Within r²SCAN, neutral La on the Al site (La_Al) in LaCuAlSi2 [#119] (25 atoms per supercell) is found to have an avg. 1NN radial relaxation around the defect (+ outward, − inward) of 0.255 Å and a largest host-atom relaxation distance of 0.263 Å. Within r²SCAN, neutral In on the As site (In_As) (site 2 of 3) in ordered In0.125Ga0.875P0.625As0.375 [#8] (32 atoms per supercell) is found to have an avg. 1NN radial relaxation around the defect (+ outward, − inward) of 0.129 Å and a largest host-atom relaxation distance of 0.146 Å. Within r²SCAN, a neutral missing Al atom (v_Al) in ordered PdIn0.75Al0.25 [#146] (32 atoms per supercell) is found to have an avg. 1NN radial relaxation around the defect (+ outward, − inward) of 0.041 Å and a largest host-atom relaxation distance of 0.189 Å. Neutral Al on the Ge site (Al_Ge) in Ni9AlGe2 [#123] (48 atoms per supercell) was studied in r²SCAN, where its avg. 1NN radial relaxation around the defect (+ outward, − inward) equals -0.001 Å and its largest host-atom relaxation distance equals 0.020 Å. A neutral missing Co atom (v_Co) in CoGeTe [#61] (24 atoms per supercell) was studied in r²SCAN, where its avg. 1NN radial relaxation around the defect (+ outward, − inward) equals 0.018 Å and its largest host-atom relaxation distance equals 0.170 Å. Neutral Zn on the Te site (Zn_Te) (next to 1 Cd and 3 Zn) in ordered Cd0.5Zn0.5Te [#160] (28-atom supercell under -3% (0001) biaxial strain ({111} of the parent cubic lattice)) was studied in PBEsol, where its avg. 1NN radial relaxation around the defect (+ outward, − inward) equals -0.186 Å and its largest host-atom relaxation distance equals 1.224 Å. A neutral missing Ni atom (v_Ni) (next to 8 Ni, 2 Ta and 2 Zn) in TaNi6Zn [#123] (32 atoms per supercell) was studied in r²SCAN, where its avg. 1NN radial relaxation around the defect (+ outward, − inward) equals -0.021 Å and its largest host-atom relaxation distance equals 0.094 Å. Within r²SCAN, a neutral missing Rh atom (v_Rh) in PdRhSe3 [#148] (30 atoms per supercell) is found to have an avg. 1NN radial relaxation around the defect (+ outward, − inward) of -0.046 Å and a largest host-atom relaxation distance of 0.195 Å. Within r²SCAN, a neutral missing C atom (v_C) (site 3 of 4) in Zr6TiC7 [#166] (42 atoms per supercell) is found to have an avg. 1NN radial relaxation around the defect (+ outward, − inward) of 0.107 Å and a largest host-atom relaxation distance of 0.107 Å. Within PBEsol, a neutral U vacancy in Ba2UCoS6 [Fm-3m] (40-atom cell) is found to have an avg. 1NN radial relaxation around the defect (+ outward, − inward) of -0.027 Å and a largest host-atom relaxation distance of 0.218 Å. Within r²SCAN, a neutral Zr vacancy in K2ZrTaO6 [Fm-3m] (40-atom cell) is found to have an avg. 1NN radial relaxation around the defect (+ outward, − inward) of 0.075 Å and a largest host-atom relaxation distance of 0.167 Å. A neutral missing S atom (v_S) (site 1 of 2) in Sc4AsS3 [#139] (32 atoms per supercell) was studied in r²SCAN, where its avg. 1NN radial relaxation around the defect (+ outward, − inward) equals 0.047 Å and its largest host-atom relaxation distance equals 0.063 Å. Within r²SCAN, a neutral Ga vacancy (next to 8 Ga, 2 Hf and 2 Zr) in HfZrGa6 [P4/mmm] (32-atom cell) is found to have an avg. 1NN radial relaxation around the defect (+ outward, − inward) of -0.054 Å and a largest host-atom relaxation distance of 0.123 Å. A neutral Sb-on-As antisite (next to 3 Al and 1 In) in InAl3As3Sb [Pm] (32-atom cell) was studied in r²SCAN, where its avg. 1NN radial relaxation around the defect (+ outward, − inward) equals 0.139 Å and its largest host-atom relaxation distance equals 0.143 Å. A neutral missing N atom (v_N) in Ca9In3N2 [#164] (28 atoms per supercell) was studied in r²SCAN, where its avg. 1NN radial relaxation around the defect (+ outward, − inward) equals 0.153 Å and its largest host-atom relaxation distance equals 0.191 Å. Within r²SCAN, a neutral Fe vacancy (next to 8 Fe) in TiFe7 [Im-3m] (32-atom cell) (remark: doubtful) is found to have an avg. 1NN radial relaxation around the defect (+ outward, − inward) of -0.118 Å and a largest host-atom relaxation distance of 0.118 Å. A neutral missing Pt atom (v_Pt) (next to 2 Fe, 6 Ni and 4 Pt) in FePt6Ni5 [#65] (36 atoms per supercell) was studied in r²SCAN, where its avg. 1NN radial relaxation around the defect (+ outward, − inward) equals -0.060 Å and its largest host-atom relaxation distance equals 0.102 Å. A neutral missing Ir atom (v_Ir) in Sc3Ir3Ge2Si [#157] (27 atoms per supercell) was studied in r²SCAN, where its avg. 1NN radial relaxation around the defect (+ outward, − inward) equals -0.015 Å and its largest host-atom relaxation distance equals 0.116 Å. Within r²SCAN, neutral S on the Hg site (S_Hg) (next to 4 S) in Cd5Hg2S6Se [#44] (28 atoms per supercell) (remark: doubtful: the cell, or its vacuum, may be too small for this result) is found to have an avg. 1NN radial relaxation around the defect (+ outward, − inward) of -0.099 Å and a largest host-atom relaxation distance of 1.397 Å. Neutral Sc on the Ni site (Sc_Ni) in ScZrNi2 [#225] (32 atoms per supercell) was studied in r²SCAN, where its avg. 1NN radial relaxation around the defect (+ outward, − inward) equals 0.131 Å and its largest host-atom relaxation distance equals 0.159 Å. Within r²SCAN, a neutral Hf vacancy in HfTiMo2N4 [C2/m] (32-atom cell) is found to have an avg. 1NN radial relaxation around the defect (+ outward, − inward) of 0.098 Å and a largest host-atom relaxation distance of 0.196 Å. Within r²SCAN, a neutral missing S atom (v_S) in shandite-type Pd3Tl2S2 (28 atoms per supercell) is found to have an avg. 1NN radial relaxation around the defect (+ outward, − inward) of 0.022 Å and a largest host-atom relaxation distance of 0.186 Å. A neutral Cd-on-Pb antisite in PbCdOCl2 [P21/c] (40-atom cell) was studied in HSE06, where its avg. 1NN radial relaxation around the defect (+ outward, − inward) equals 0.045 Å and its largest host-atom relaxation distance equals 0.630 Å. A neutral Zr vacancy in Sc2PbZrO6 [Pmn21] (40-atom cell) was studied in HSE06, where its avg. 1NN radial relaxation around the defect (+ outward, − inward) equals 0.517 Å and its largest host-atom relaxation distance equals 0.915 Å.